Computed values

According to PBEsol ΔSCF on r2SCAN+rVV10 geometries, a C atom (in C6H15HfN2; bonded to 3 H and C; 4.1 Å above the adsorbate-free surface's top heavy atom) of the adsorbed product of the step O-Hf(NEtMe)3* → O-Hf(NEtMe)(NMeCHMe)* + HNEtMe (earlier: Hf(NEtMe)4 binds at O-H and loses NEtMe as HNEtMe) on α-cristobalite SiO2(101) with 4.9 single silanols per nm² (coverage 0.61 per nm²) (remark: its lab check passed, but had no case like this; the product may have lower forms) has a core-level C 1s binding energy (from the vacuum level of the adsorbate-free surface, calibrated to one measured line) of 289.96 eV.
At the r2SCAN+rVV10 level, a shorted capacitor of wurtzite GaN (0001) between Ti-ended TiB2(0001) electrodes (8 cation planes thick, AlB2-type TiB2 strained to fit the film, abrupt single-domain model) (remark: not checked against measurements; the electrode is strained by up to 5.2%; carriers spilled into the film in r2SCAN+rVV10, so barriers and fields reflect a pinned band edge, not the interface) shows an out-of-plane electric field in the film (negative if it opposes the polarization) of 6.0 MV/cm.
At the LAK on r2SCAN geometries level, an O atom (neighbours Ga at 1.85 Å (which has 3 O), Zn at 1.94 Å (4 O), In at 2.12 Å (6 O); 2.89 Å from the defect) at an O vacancy (charge 0; the missing O was bonded to 1 In, 1 Ga and 1 Zn; nearest metals Ga at 1.6 Å, In at 1.8 Å, Zn at 1.9 Å, Zn at 3.1 Å and Zn at 3.1 Å) in low-density a-InGaZnO$_4$ model with ρ = 5.53 g·cm⁻³ (remark: such values missed their lab check; a learned potential made the glass; includes a lasting rearrangement of the glass; the sign means little, as η is near 1) shows a quadrupole coupling C_Q of ¹⁷O of 4.09 MHz and a field-gradient asymmetry η of 0.86.
According to PBEsol, Ga-doped SrHfO$_3$ perovskite with 1 Ga on Hf sites and 1 interstitial hydrogen per 8 f.u. (most stable configuration found, fully relaxed, P1 symmetry, pseudocubic a ≤ b ≤ c) (remark: not checked against measurements) has a lattice constant a of 4.048 Å, a lattice constant b of 4.059 Å, a lattice constant c of 4.072 Å, a volume per formula unit of 66.89 Å³, a mean bond angle at the anions that join octahedra of 156.8 degrees and a largest deviation of a cell angle from 90° of 0.5 degrees.
At the a mean-field microkinetic model on r2SCAN+rVV10//rev-vdW-DF2 (worse than guessing on published processes) level, thermal ALD of IrAl on Al/Ir-terminated IrAl(110) from IrCp(CO)2, then Al(N(CH3)2)3, then H2 (doses: 10 Pa for 2 s then 100 Pa for 10 s then 100 Pa for 10 s, with 5 s purges) (remark: this model missed its lab check; the model has no sink for the precursor's carbon, so any that stays limits growth; self-limited growth; the cycles swing, perhaps falsely, and their mean is taken) shows a net Al growth per cycle (400 °C) of 3.3 atoms/nm² and a net Ir growth per cycle (400 °C) of 3.3 atoms/nm².
At the r2SCAN+rVV10//rev-vdW-DF2 level, the Ru(acac)(CO)$_2$ surface species (acac = 2,4-pentanedionate) on (10$\bar{1}$5)-oriented Ru (acac: acetylacetonate) (remark: the same calculation in rev-vdW-DF2 missed its lab check; some starts fell apart, so it may be short-lived) shows a formation energy (against Ru(s), CH4(g), H2O(g) and H2(g)) of 5.92 eV.
At the r2SCAN level, O at the Σ3 (111)[1-10] symmetric tilt grain boundary in fcc Al (substituting for Al 0.4 Å from the boundary plane, one solute atom per 0.83 nm²) (remark: this method missed its lab check; the solute relaxes over 1 Å off that site) shows a segregation energy from an interstitial site in bulk Al (negative if bound) of 0.63 eV.
According to r2SCAN, an O vacancy with added H and F near the interface of amorphous SiO2 on amorphous InGaZnO4 (model 2) (1.7 Å into the amorphous SiO2 from interface 1) (remark: one site in one model; includes a wider rearrangement of the stack; the defect moves or rebonds away from this site; not checked against measurements) has a binding energy (positive if bound) relative to a free H atom and a free F atom (charge +2 before and after) of 8.15 eV, a binding energy (positive if bound) relative to a free H atom and a free F atom (Fermi level at the VBM of amorphous InGaZnO4) of 8.15 eV and a binding energy (positive if bound) relative to a free H atom and a free F atom (Fermi level at mid-gap of amorphous InGaZnO4) of 8.15 eV.
According to ωB97M-V//ωB97X-D3(BJ), the gas-phase dissociative electron attachment e⁻ + BMe2(NEt2) → BMe2 + NEt2⁻ (remark: not checked against measurements) has a thermochemical threshold energy at 0 K of 4.65 eV.
According to ωB97M-V//ωB97X-D3(BJ), the gas-phase ion-pair formation e⁻ + AlCl(OiPr) → AlCl⁻ + OiPr⁺ (rearranged) + e⁻ (remark: not checked against measurements) has a thermochemical threshold energy at 0 K of 8.21 eV.
At the r2SCAN-D4//rev-vdW-DF2 level, the sublimation Rh2(C3H3N2)2(CO)4(s) → Rh2(C3H3N2)2(CO)4(g) (C3H3N2 has SMILES c1cn[n-]c1) (Pnma molecular crystal, 4 f.u. per primitive cell) (remark: the same calculation in rev-vdW-DF2 missed its lab check on differences between like compounds) shows a static sublimation energy (no vibrations) of 109.4 kJ/mol, a sublimation enthalpy at 298 K (estimated as the static energy minus 2RT) of 104.4 kJ/mol and a D4 dispersion part of the static sublimation energy of 71.7 kJ/mol.
According to r2SCAN+rVV10, h-BN-like GaN with 50% Sc substitution on the cation sublattice, layers constrained to be planar (in-plane cell vectors of the wurtzite phase's (0001) plane scaled by -3% biaxial strain, one special quasi-random Ga$_{24}$Sc$_{24}$N$_{48}$ cell) (remark: not checked against measurements) has an energy relative to the wurtzite film of 365.5 meV per formula unit.